Relaxed structures from a DFT study of these cases:
- C on N's site with added H near the interface of Al2O3 on GaN(0001)
- C on N's site near the interface of Al2O3 on GaN(0001)

They can include metastable forms and reference structures, such as a clean host or a free molecule. Learned potentials proposed many of the starting structures, and made any amorphous part.

A periodic cell (Al52CGa75H5N74O79, charge +1, net moment 1 μB), relaxed in r2SCAN:
286
Lattice="11.4785 0 0 -0.4415 11.47 0 -0.3313 -0.3754 23.6772" pbc="T T T"
N 7.861 5.5 0.04
N 0.795 10.089 0.036
N 8.741 2.461 0.109
N 2.526 4.009 0.075
N 10.954 4.789 0.12
N 6.54 0.175 0.228
N 0.337 1.689 0.188
N 4.748 6.267 0.169
N 6.964 8.556 0.151
N 3.906 9.367 0.187
N 1.685 7.064 0.251
N 10.045 7.834 0.294
N 9.155 10.891 0.283
Ga 5.159 1.486 0.663
Ga 2.16 2.198 0.691
Ga 7.354 3.741 0.666
Ga 4.311 4.47 0.744
Ga 2.545 10.629 0.737
Ga 8.301 0.735 0.843
Ga 10.476 3.012 0.761
Ga 1.224 5.245 0.793
Ga 9.577 6.006 0.798
Ga 6.556 6.752 0.766
Ga 3.482 7.576 0.813
Ga 0.343 8.359 0.828
Ga 5.67 9.831 0.818
Ga 10.968 11.338 0.79
Ga 8.685 9.086 0.881
N 5.189 1.444 2.659
N 2.116 2.204 2.667
N 10.508 2.974 2.717
N 7.4 3.731 2.671
N 4.311 4.492 2.711
N 1.233 5.266 2.741
N 6.536 6.789 2.73
N 2.544 10.623 2.707
N 10.96 11.374 2.737
N 8.293 0.694 2.773
N 9.619 6.018 2.753
N 3.442 7.564 2.755
N 0.361 8.33 2.767
N 8.731 9.092 2.807
N 5.654 9.857 2.759
Ga 3.437 0.938 3.332
Ga 0.359 1.697 3.35
Ga 5.646 3.216 3.324
Ga 6.513 0.189 3.357
Ga 8.732 2.487 3.36
Ga 2.553 3.977 3.353
Ga 10.948 4.75 3.381
Ga 7.847 5.499 3.352
Ga 4.769 6.274 3.35
Ga 1.679 7.044 3.39
Ga 10.068 7.804 3.388
Ga 6.964 8.57 3.396
Ga 3.875 9.359 3.364
Ga 0.8 10.11 3.399
Ga 9.186 10.886 3.39
N 6.526 0.186 5.308
N 3.43 0.937 5.295
N 0.354 1.689 5.311
N 8.746 2.471 5.319
N 5.65 3.226 5.288
N 2.546 3.982 5.316
N 10.951 4.747 5.339
N 7.858 5.516 5.307
N 4.769 6.29 5.309
N 1.675 7.039 5.344
N 10.079 7.808 5.344
N 6.979 8.589 5.341
N 3.876 9.358 5.319
N 0.79 10.097 5.349
N 9.194 10.881 5.341
Ga 5.191 1.45 5.939
Ga 7.413 3.739 5.945
Ga 4.32 4.5 5.919
Ga 6.542 6.798 5.941
Ga 3.442 7.569 5.947
Ga 5.647 9.873 5.945
Ga -0.081 -0.086 5.989
Ga 8.296 0.683 5.952
Ga 2.108 2.2 5.967
Ga 10.514 2.959 5.969
Ga 1.232 5.259 5.986
Ga 9.618 6.025 5.96
Ga 0.359 8.314 6.005
Ga 8.757 9.093 5.971
Ga 2.55 10.631 5.965
N -0.061 -0.103 7.946
N 8.307 0.666 7.904
N 5.182 1.451 7.886
N 2.102 2.194 7.928
N 10.525 2.94 7.929
N 7.423 3.739 7.895
N 4.321 4.512 7.864
N 9.618 6.022 7.911
N 6.563 6.816 7.884
N 3.453 7.576 7.899
N 8.786 9.088 7.922
N 5.655 9.887 7.89
N 2.54 10.63 7.914
N 1.227 5.249 7.96
N 0.383 8.287 7.973
Ga 6.526 0.208 8.544
Ga 8.744 2.448 8.536
Ga 5.644 3.234 8.499
Ga 2.584 3.966 8.54
Ga 4.798 6.296 8.476
Ga 6.996 8.618 8.511
Ga 3.887 9.38 8.514
Ga 3.432 0.93 8.579
Ga 0.357 1.663 8.629
Ga 10.902 4.736 8.562
Ga 7.857 5.525 8.556
Ga 1.729 7.025 8.609
Ga 10.083 7.782 8.598
Ga 0.804 10.077 8.622
Ga 9.207 10.878 8.579
N 5.628 3.268 10.421
N 4.828 6.324 10.396
N 6.995 8.679 10.442
N 3.901 9.453 10.448
N 6.504 0.278 10.486
N 3.406 0.931 10.53
N 8.729 2.447 10.47
N 2.602 3.958 10.501
N 10.821 4.708 10.53
N 7.826 5.531 10.514
N 10.053 7.76 10.549
N 9.224 10.893 10.524
N 0.346 1.643 10.624
N 0.799 10.046 10.582
C 1.714 7.031 10.672
Ga 7.388 3.723 11.049
Ga 1.147 5.12 10.974
Ga 3.637 7.684 11.036
Ga 4.372 4.571 11.069
Ga 6.549 6.875 11.08
Ga 8.769 9.125 11.107
Ga 5.67 9.967 11.063
Ga 8.283 0.68 11.18
Ga 5.15 1.535 11.161
Ga 2.127 2.202 11.215
Ga 10.45 2.907 11.153
Ga 2.538 10.627 11.213
Ga -0.072 -0.18 11.313
Ga 9.534 6.021 11.289
Ga 0.302 8.277 11.294
H 2.099 6.73 11.664
H 8.324 0.6 12.711
O 1.042 5.009 12.826
O 6.623 7.4 12.836
O 4.793 1.94 12.93
O 7.308 3.372 12.866
O 4.768 4.792 12.906
O 3.949 7.548 12.857
O 9.087 8.981 12.929
O 5.363 10.027 12.872
O 1.827 2.446 13.045
O 10.374 2.987 13.082
O 9.049 6.13 13.14
O -0.24 10.722 13.098
O 2.566 10.839 13.088
O 0.197 7.863 13.202
Al 5.595 3.311 13.744
Al 8.173 7.683 13.684
Al 0.486 3.577 13.801
Al 5.336 8.412 13.81
Al 8.705 2.904 13.896
Al 4.049 6.105 13.892
Al 0.806 6.366 13.946
Al 4.176 10.912 13.933
Al 10.579 9.22 14.094
Al 1.139 11.154 14.321
Al 2.833 2.406 14.53
O 8.644 1.327 14.748
O 2.434 6.213 14.708
O -0.3 5.217 14.839
Al 9.336 5.73 14.931
O 6.975 8.634 14.858
O 5.527 0.491 15.011
O 4.12 3.589 14.986
O 4.273 9.438 14.964
O 5.089 6.873 15.057
O 9.628 7.626 15.108
O 3.037 0.747 15.214
O 0.413 0.797 15.181
O 6.653 2.982 15.216
O 8.965 4.016 15.19
O 0.708 9.639 15.238
O 9.443 10.257 15.23
Al 10.141 0.517 15.377
O 1.358 3.152 15.357
Al 7.019 1.18 15.596
O 7.528 5.948 15.663
Al 7.96 9.653 15.956
Al 6.504 7.328 16.133
Al 7.45 4.226 16.292
Al 4.494 0.853 16.501
Al 2.44 6.515 16.464
Al 0.622 1.995 16.644
Al -0.142 5.093 16.642
O 7.244 11.104 16.565
Al 4.33 3.971 16.715
Al 4.081 9.178 16.654
O 10.317 1.479 16.837
O 0.752 6.555 16.828
O 2.605 8.232 16.825
Al 0.975 9.076 16.885
O 9.739 5.833 16.968
Al 9.61 7.616 17.031
O 7.963 8.282 17.093
O 6.142 1.457 17.209
O 3.801 2.378 17.275
O 5.329 8.068 17.349
O 5.909 4.528 17.36
O 3.211 5.227 17.389
O 10.76 8.905 17.436
O 0.024 3.586 17.514
O 3.977 10.767 17.46
O 8.493 3.832 17.777
Al 9.532 2.463 18.038
Al 7.13 0.377 18.085
O 1.505 1.404 18.123
O 1.55 9.851 18.468
Al 9.054 5.368 18.703
O 8.482 1.19 18.768
Al 3.291 2.325 18.967
O 9.688 7.227 19.009
Al 5.066 7.684 19.061
Al 10.267 9.316 19.115
Al 1.529 -0.021 19.2
Al 5.882 4.641 19.188
O 5.898 10.799 19.256
O -0.635 11.031 19.303
Al 0.307 3.478 19.384
O 2.135 3.687 19.354
Al 2.915 5.334 19.363
O 4.636 6.015 19.408
O 1.654 6.65 19.439
O 3.74 8.816 19.427
O 8.677 10.129 19.362
Al 4.085 10.657 19.361
O 10.553 2.209 19.498
O 10.697 4.967 19.461
O 3.389 0.607 19.6
Al 1.935 8.451 19.65
Al 9.858 0.508 19.683
O 4.807 3.271 19.666
O 7.522 5.214 19.704
Al -0.208 6.676 19.826
O 6.492 8.098 19.938
Al 7.107 9.691 19.866
O 0.105 8.513 20.084
O 1.575 -0.281 21.136
O 6.727 2.086 21.346
O 0.531 3.624 21.311
O 3.033 5.151 21.3
O 3.973 10.625 21.327
O 9.323 0.635 21.416
Al 5.234 2.942 21.543
O 5.797 4.774 21.534
O 2.034 8.646 21.473
O 3.401 2.291 21.551
O 8.955 3.862 21.58
Al 7.594 5.135 21.642
O 10.783 6.325 21.566
O 7.234 9.762 21.638
Al 3.16 0.461 21.669
O 8.017 6.922 21.728
O 4.826 7.644 21.746
O 10.021 9.266 21.747
Al 0.47 9.592 21.761
Al 8.344 2.137 21.894
Al 2.232 3.65 21.856
Al 10.603 4.523 21.909
Al 6.627 8.071 21.884
Al 4.471 5.899 21.981
Al 3.66 9.005 22.005
Al 9.623 7.53 22.144
Al 8.759 10.481 22.139
H -0.016 1.293 22.843
H 6.245 -0.229 22.884
H 1.352 6.717 22.907
N 3.092 0.513 23.649
N 5.26 2.867 23.649

A periodic cell (Al52CGa75H5N74O79, charge +2), relaxed in r2SCAN:
286
Lattice="11.4785 0 0 -0.4415 11.47 0 -0.3313 -0.3754 23.6772" pbc="T T T"
N 7.857 5.497 0.039
N 0.794 10.087 0.044
N 8.735 2.461 0.106
N 2.526 4.007 0.06
N 10.948 4.786 0.109
N 6.963 8.552 0.15
N 6.539 0.174 0.22
N 0.333 1.686 0.185
N 4.751 6.262 0.165
N 1.682 7.063 0.249
N 3.905 9.365 0.188
N 10.044 7.833 0.3
N 9.154 10.892 0.29
Ga 5.16 1.485 0.654
Ga 2.157 2.199 0.672
Ga 10.47 3.013 0.747
Ga 7.35 3.74 0.663
Ga 4.308 4.467 0.733
Ga 2.544 10.627 0.732
Ga 8.295 0.738 0.835
Ga 1.221 5.239 0.774
Ga 9.573 6.001 0.787
Ga 6.554 6.75 0.762
Ga 3.483 7.57 0.797
Ga 0.342 8.358 0.827
Ga 5.673 9.831 0.807
Ga 10.966 11.337 0.789
Ga 8.68 9.085 0.873
N 2.114 2.206 2.65
N 5.192 1.445 2.652
N 10.499 2.976 2.705
N 7.397 3.731 2.672
N 4.31 4.488 2.702
N 1.228 5.258 2.724
N 9.612 6.012 2.742
N 6.535 6.787 2.728
N 3.445 7.558 2.739
N 5.66 9.858 2.75
N 2.543 10.623 2.713
N 10.956 11.376 2.748
N 8.284 0.698 2.767
N 0.358 8.332 2.776
N 8.722 9.09 2.799
Ga 3.439 0.95 3.307
Ga 0.358 1.714 3.323
Ga 5.644 3.216 3.319
Ga 2.553 3.975 3.337
Ga 4.771 6.267 3.339
Ga 3.886 9.349 3.334
Ga 6.509 0.187 3.353
Ga 8.729 2.487 3.357
Ga 10.943 4.749 3.367
Ga 7.844 5.497 3.351
Ga 1.686 7.031 3.357
Ga 10.052 7.796 3.359
Ga 6.959 8.566 3.393
Ga 0.801 10.113 3.391
Ga 9.167 10.883 3.365
N 6.516 0.182 5.31
N 3.436 0.96 5.273
N 0.353 1.722 5.286
N 8.743 2.469 5.32
N 5.649 3.228 5.288
N 2.548 3.979 5.302
N 10.941 4.753 5.327
N 7.852 5.514 5.311
N 4.768 6.285 5.298
N 1.683 7.023 5.309
N 10.049 7.797 5.317
N 6.977 8.582 5.343
N 3.895 9.345 5.288
N 9.162 10.877 5.319
N 0.789 10.111 5.393
Ga 11.339 -0.027 5.892
Ga 5.195 1.458 5.938
Ga 7.409 3.738 5.945
Ga 4.316 4.501 5.916
Ga 6.533 6.792 5.944
Ga 3.446 7.563 5.924
Ga 0.338 8.255 5.897
Ga 5.652 9.867 5.948
Ga 2.622 10.65 5.877
Ga 8.28 0.686 5.952
Ga 2.108 2.207 5.96
Ga 10.505 2.975 5.97
Ga 1.228 5.245 5.967
Ga 9.608 6.017 5.964
Ga 8.75 9.087 5.965
N -0.108 -0.053 7.88
N 8.302 0.66 7.908
N 5.18 1.449 7.889
N 2.1 2.192 7.929
N 10.523 2.946 7.935
N 7.422 3.736 7.898
N 4.313 4.512 7.866
N 1.217 5.247 7.923
N 9.619 6.023 7.922
N 6.551 6.81 7.894
N 3.443 7.578 7.864
N 0.35 8.293 7.886
N 8.789 9.082 7.924
N 5.649 9.877 7.899
N 2.59 10.642 7.862
Ga 0.794 10.123 7.97
Ga 6.52 0.202 8.549
Ga 8.742 2.446 8.539
Ga 5.639 3.236 8.497
Ga 2.569 3.981 8.541
Ga 4.772 6.301 8.483
Ga 6.994 8.609 8.515
Ga 3.887 9.348 8.535
Ga 3.433 0.942 8.585
Ga 0.356 1.68 8.635
Ga 10.916 4.739 8.583
Ga 7.851 5.521 8.561
Ga 1.706 7.034 8.584
Ga 10.082 7.78 8.608
Ga 9.194 10.871 8.58
H 0.895 9.657 9.896
N 5.626 3.257 10.419
N 4.79 6.324 10.41
N 7.018 8.664 10.448
N 6.505 0.256 10.493
N 3.401 0.915 10.537
N 8.736 2.433 10.475
N 2.597 3.959 10.508
N 7.809 5.524 10.522
N 3.898 9.405 10.473
N 9.248 10.87 10.524
N 0.349 1.608 10.629
N 10.851 4.699 10.556
C 1.72 7.008 10.557
N 10.101 7.727 10.569
N 0.833 9.942 10.871
Ga 1.183 5.198 11.041
Ga 7.388 3.708 11.056
Ga 4.369 4.561 11.08
Ga 6.523 6.877 11.097
Ga 3.493 7.634 11.121
Ga 8.79 9.109 11.129
Ga 5.669 9.938 11.074
Ga 8.284 0.667 11.187
Ga 5.156 1.526 11.169
Ga 2.119 2.199 11.231
Ga 10.46 2.901 11.166
Ga 9.528 5.985 11.307
Ga 2.615 10.621 11.287
Ga -0.533 11.286 11.378
Ga 0.324 8.13 11.461
H 8.349 0.56 12.715
O 6.637 7.398 12.846
O 4.797 1.933 12.929
O 7.314 3.35 12.867
O 4.789 4.78 12.908
O 1.066 4.989 12.868
O 3.963 7.536 12.895
O 9.118 8.965 12.942
O 5.372 10.015 12.883
O 1.825 2.418 13.057
O 10.377 2.97 13.09
O 2.59 10.838 13.137
O 9.062 6.122 13.152
O -0.243 10.736 13.152
O 0.212 7.819 13.301
Al 8.187 7.675 13.707
Al 5.6 3.298 13.754
Al 0.484 3.558 13.822
Al 5.35 8.4 13.833
Al 8.705 2.895 13.912
Al 4.074 6.082 13.913
Al 0.85 6.323 14.014
Al 4.204 10.897 13.963
Al 10.583 9.219 14.162
Al 1.149 11.159 14.376
Al 2.834 2.399 14.548
O 2.478 6.177 14.743
O 8.645 1.315 14.754
O -0.293 5.188 14.864
O 6.988 8.63 14.869
O 5.528 0.501 15.025
O 4.128 3.581 14.992
Al 9.35 5.721 14.952
O 4.302 9.431 14.989
O 5.114 6.859 15.073
O 9.626 7.627 15.126
O 3.033 0.747 15.245
O 0.417 0.792 15.231
O 6.662 2.979 15.22
O 8.965 4.011 15.199
O 0.709 9.629 15.264
O 9.441 10.261 15.262
Al 10.143 0.523 15.406
O 1.367 3.143 15.366
Al 7.023 1.18 15.612
O 7.547 5.95 15.679
Al 7.956 9.654 15.979
Al 6.515 7.324 16.155
Al 7.45 4.227 16.299
Al 4.494 0.857 16.52
Al 2.471 6.519 16.485
O 7.237 11.104 16.581
Al 0.627 2.012 16.672
Al 4.328 3.967 16.726
Al -0.118 5.114 16.665
Al 4.099 9.181 16.679
O 10.31 1.522 16.846
O 0.761 6.606 16.773
O 2.631 8.231 16.843
Al 0.976 9.027 16.901
O 9.756 5.831 16.985
Al 9.602 7.613 17.054
O 7.959 8.282 17.113
O 6.143 1.466 17.222
O 3.796 2.378 17.288
O 5.906 4.531 17.362
O 3.203 5.215 17.412
O 5.338 8.062 17.366
O 10.755 8.897 17.45
O 0.081 3.617 17.535
O 3.987 10.77 17.477
O 8.488 3.839 17.787
Al 7.117 0.376 18.101
Al 9.498 2.458 18.061
O 1.506 1.415 18.153
O 1.547 9.837 18.475
Al 9.054 5.367 18.719
O 8.471 1.18 18.786
Al 3.285 2.319 18.98
O 9.683 7.219 19.024
Al 5.069 7.68 19.077
Al 10.273 9.323 19.124
Al 1.534 -0.029 19.206
Al 5.881 4.639 19.192
O 5.899 10.792 19.271
O -0.632 11.036 19.305
Al 0.309 3.471 19.394
O 2.141 3.683 19.395
Al 2.913 5.333 19.375
O 4.636 6.012 19.421
O 1.643 6.646 19.427
O 3.742 8.812 19.443
O 8.683 10.129 19.375
Al 4.089 10.652 19.377
O 10.542 2.213 19.499
O 10.691 4.96 19.489
O 3.39 0.599 19.61
Al 9.86 0.506 19.692
O 4.809 3.266 19.669
O 7.518 5.216 19.71
Al 1.935 8.447 19.658
Al -0.213 6.676 19.843
O 6.499 8.093 19.947
Al 7.112 9.687 19.874
O 0.102 8.511 20.096
O 1.576 -0.289 21.142
O 6.722 2.07 21.348
O 0.523 3.607 21.318
O 3.026 5.162 21.306
O 3.976 10.622 21.336
O 9.327 0.636 21.425
Al 5.234 2.936 21.537
O 5.795 4.767 21.537
O 2.033 8.636 21.481
O 3.405 2.285 21.553
O 8.946 3.858 21.578
Al 7.591 5.132 21.641
O 10.788 6.327 21.58
O 7.237 9.759 21.646
Al 3.161 0.457 21.667
O 8.02 6.918 21.735
O 4.829 7.641 21.749
Al 2.231 3.647 21.834
O 10.023 9.266 21.759
Al 0.47 9.587 21.765
Al 8.339 2.133 21.89
Al 10.596 4.519 21.893
Al 6.63 8.067 21.883
Al 4.473 5.897 21.975
Al 3.661 9 22.003
Al 9.624 7.53 22.148
Al 8.761 10.481 22.142
H -0.026 1.285 22.84
H 6.242 -0.229 22.875
H 1.343 6.721 22.905
N 3.091 0.51 23.65
N 5.26 2.864 23.648

A periodic cell (Al52CGa75H5N74O79, charge +2), relaxed in r2SCAN:
286
Lattice="11.4785 0 0 -0.4415 11.47 0 -0.3313 -0.3754 23.6772" pbc="T T T"
N 7.86 5.499 0.041
N 0.795 10.091 0.037
N 8.739 2.462 0.11
N 2.526 4.007 0.072
N 10.951 4.789 0.117
N 6.54 0.177 0.231
N 0.336 1.691 0.185
N 4.751 6.266 0.167
N 1.686 7.065 0.247
N 6.965 8.556 0.154
N 3.907 9.368 0.187
N 10.044 7.836 0.294
N 9.155 10.894 0.285
Ga 5.158 1.488 0.662
Ga 2.158 2.198 0.687
Ga 7.352 3.741 0.665
Ga 4.309 4.471 0.738
Ga 2.545 10.63 0.732
Ga 8.301 0.737 0.842
Ga 10.475 3.013 0.756
Ga 1.223 5.245 0.784
Ga 9.576 6.007 0.792
Ga 6.556 6.753 0.763
Ga 3.483 7.577 0.805
Ga 0.343 8.36 0.82
Ga 5.671 9.832 0.816
Ga 10.967 11.341 0.787
Ga 8.686 9.089 0.878
N 5.189 1.444 2.661
N 2.114 2.203 2.666
N 10.506 2.973 2.715
N 7.4 3.73 2.674
N 4.311 4.489 2.706
N 1.231 5.264 2.733
N 9.617 6.016 2.747
N 6.538 6.787 2.728
N 3.444 7.565 2.749
N 2.545 10.625 2.704
N 10.958 11.377 2.736
N 8.294 0.695 2.775
N 0.359 8.332 2.761
N 8.731 9.094 2.805
N 5.657 9.858 2.76
Ga 3.436 0.939 3.328
Ga 0.358 1.699 3.349
Ga 5.646 3.216 3.323
Ga 2.553 3.975 3.345
Ga 4.771 6.27 3.34
Ga 6.515 0.19 3.353
Ga 8.734 2.486 3.361
Ga 10.946 4.748 3.372
Ga 7.848 5.497 3.352
Ga 1.678 7.043 3.374
Ga 10.066 7.801 3.376
Ga 6.967 8.566 3.39
Ga 3.876 9.36 3.355
Ga 0.801 10.113 3.387
Ga 9.187 10.885 3.389
N 6.527 0.19 5.308
N 3.427 0.942 5.295
N 0.352 1.693 5.314
N 8.747 2.47 5.322
N 5.649 3.225 5.291
N 2.547 3.982 5.308
N 10.945 4.746 5.329
N 7.857 5.514 5.309
N 4.771 6.284 5.297
N 1.67 7.041 5.325
N 10.07 7.804 5.331
N 6.982 8.582 5.338
N 3.878 9.363 5.316
N 0.789 10.108 5.336
N 9.192 10.88 5.344
Ga 5.188 1.451 5.936
Ga 7.412 3.737 5.946
Ga 4.317 4.501 5.918
Ga 6.537 6.791 5.94
Ga 3.441 7.561 5.916
Ga 5.659 9.874 5.917
Ga -0.083 -0.082 5.985
Ga 8.297 0.685 5.952
Ga 2.105 2.206 5.968
Ga 10.513 2.964 5.973
Ga 1.225 5.259 5.968
Ga 9.617 6.023 5.96
Ga 0.351 8.321 5.97
Ga 8.758 9.089 5.966
Ga 2.545 10.638 5.95
N -0.064 -0.1 7.948
N 8.307 0.664 7.909
N 5.179 1.448 7.887
N 2.101 2.199 7.935
N 10.524 2.944 7.938
N 7.423 3.733 7.899
N 4.317 4.512 7.867
N 1.221 5.249 7.925
N 9.62 6.017 7.915
N 6.555 6.806 7.89
N 3.457 7.576 7.861
N 0.356 8.315 7.918
N 8.785 9.082 7.924
N 5.684 9.887 7.877
N 2.548 10.627 7.915
Ga 3.929 9.37 8.388
Ga 6.525 0.211 8.534
Ga 8.746 2.446 8.54
Ga 5.641 3.233 8.495
Ga 2.571 3.985 8.541
Ga 4.78 6.298 8.485
Ga 7.004 8.599 8.502
Ga 3.429 0.935 8.579
Ga 0.355 1.666 8.633
Ga 10.918 4.739 8.579
Ga 7.858 5.518 8.557
Ga 1.697 7.045 8.578
Ga 10.089 7.777 8.592
Ga 0.796 10.076 8.605
Ga 9.204 10.873 8.577
H 2.822 9.033 10.096
N 5.636 3.244 10.418
N 4.822 6.297 10.411
N 6.976 8.655 10.438
N 3.735 9.359 10.448
N 6.462 0.231 10.48
N 3.392 0.956 10.539
N 8.728 2.423 10.479
N 2.596 3.983 10.504
N 7.824 5.52 10.519
C 1.729 7.031 10.549
N 10.067 7.745 10.55
N 9.214 10.874 10.526
N 0.342 1.625 10.63
N 10.851 4.708 10.55
N 0.808 10.019 10.585
Ga 1.177 5.224 11.029
Ga 7.393 3.711 11.055
Ga 4.378 4.538 11.076
Ga 6.535 6.85 11.097
Ga 8.771 9.105 11.115
Ga 5.696 9.93 11.078
Ga 8.266 0.659 11.182
Ga 5.146 1.528 11.174
Ga 2.102 2.239 11.225
Ga 10.455 2.91 11.161
Ga 3.504 7.463 11.193
Ga 9.538 6.004 11.3
Ga 0.323 8.225 11.321
Ga 2.477 10.723 11.289
Ga -0.535 11.275 11.327
H 8.252 0.535 12.712
O 6.616 7.393 12.843
O 5.276 9.966 12.836
O 4.801 1.93 12.938
O 7.319 3.355 12.868
O 4.794 4.771 12.904
O 1.072 5.003 12.855
O 3.94 7.481 12.945
O 9.08 8.965 12.93
O 1.83 2.443 13.058
O 10.38 2.986 13.086
O 9.049 6.122 13.144
O -0.24 10.712 13.101
O 2.55 10.84 13.13
O 0.208 7.851 13.21
Al 5.609 3.301 13.748
Al 8.167 7.668 13.699
Al 0.486 3.58 13.818
Al 5.32 8.362 13.843
Al 8.715 2.903 13.904
Al 4.053 6.02 13.967
Al 0.837 6.362 13.962
Al 4.166 10.89 13.962
Al 10.573 9.204 14.112
Al 1.121 11.156 14.354
Al 2.83 2.414 14.553
O 8.643 1.32 14.737
O -0.292 5.221 14.85
O 2.437 6.183 14.762
Al 9.346 5.728 14.941
O 6.966 8.627 14.864
O 5.536 0.474 15.01
O 4.113 3.629 14.986
O 4.281 9.42 14.982
O 5.103 6.835 15.094
O 9.633 7.63 15.109
O 0.403 0.795 15.196
O 3.041 0.751 15.227
O 6.651 2.98 15.223
O 8.971 4.012 15.197
O 0.701 9.63 15.247
O 9.436 10.254 15.227
Al 10.13 0.513 15.392
O 1.355 3.147 15.37
Al 7.023 1.174 15.599
O 7.541 5.949 15.656
Al 7.956 9.648 15.961
Al 6.513 7.318 16.158
Al 7.453 4.228 16.296
Al 4.499 0.85 16.51
Al 2.43 6.513 16.507
O 7.255 11.106 16.57
Al 0.613 1.998 16.659
Al 4.334 3.98 16.728
Al -0.142 5.098 16.656
Al 4.083 9.171 16.677
O 10.307 1.486 16.844
O 2.604 8.232 16.839
O 0.739 6.568 16.856
Al 0.969 9.069 16.899
O 9.735 5.832 16.97
Al 9.613 7.615 17.045
O 7.963 8.275 17.096
O 6.143 1.452 17.208
O 3.804 2.381 17.268
O 5.913 4.54 17.363
O 3.209 5.222 17.417
O 5.333 8.065 17.364
O 10.751 8.916 17.441
O 0.027 3.59 17.524
O 3.978 10.766 17.466
O 8.49 3.835 17.782
Al 9.524 2.466 18.05
Al 7.132 0.377 18.091
O 1.509 1.407 18.128
O 1.548 9.851 18.475
Al 9.053 5.369 18.71
O 8.477 1.193 18.779
Al 3.282 2.323 18.959
O 9.689 7.226 19.01
Al 5.067 7.684 19.077
Al 10.267 9.323 19.122
Al 1.53 -0.02 19.206
Al 5.883 4.644 19.195
O 5.899 10.8 19.26
O -0.634 11.037 19.308
Al 0.305 3.477 19.393
O 2.133 3.682 19.371
Al 2.917 5.33 19.379
O 4.638 6.016 19.426
O 1.657 6.649 19.448
O 3.741 8.819 19.436
O 8.677 10.133 19.368
Al 4.087 10.66 19.369
O 10.551 2.21 19.503
O 10.695 4.966 19.47
O 3.389 0.609 19.602
Al 9.857 0.511 19.689
O 4.803 3.272 19.661
O 7.522 5.218 19.709
Al 1.936 8.452 19.656
Al -0.205 6.677 19.83
O 6.498 8.099 19.945
Al 7.107 9.695 19.873
O 0.105 8.514 20.087
O 1.577 -0.279 21.14
O 6.722 2.079 21.349
O 0.527 3.619 21.317
O 3.032 5.151 21.307
O 3.975 10.629 21.331
O 9.323 0.638 21.422
Al 5.231 2.94 21.536
O 5.797 4.769 21.535
O 2.033 8.648 21.478
O 3.406 2.29 21.558
O 8.951 3.861 21.581
Al 7.594 5.134 21.64
O 10.784 6.327 21.57
O 7.233 9.765 21.645
Al 3.162 0.463 21.668
O 8.017 6.921 21.733
O 4.828 7.645 21.749
O 10.021 9.269 21.75
Al 2.23 3.646 21.85
Al 0.47 9.594 21.761
Al 8.341 2.137 21.892
Al 10.599 4.524 21.903
Al 6.629 8.072 21.884
Al 4.474 5.899 21.975
Al 3.662 9.007 22.003
Al 9.623 7.532 22.141
Al 8.759 10.483 22.14
H -0.018 1.294 22.84
H 6.244 -0.227 22.886
H 1.352 6.718 22.903
N 3.092 0.514 23.651
N 5.261 2.866 23.652
